First-principles data

Q: What does DFT (PBE) give for rhombohedral SnPbZrRuO₆ in R3m (superlattice period 2 + 2)?
A: The magnetic moment per atom is 0.20 Bohr magnetons per atom.

Task: estimate the DFT (PBE) result for L10 NiPd (superlattice period 1 + 1).
Answer: magnetic moment per atom 0.53 Bohr magnetons per atom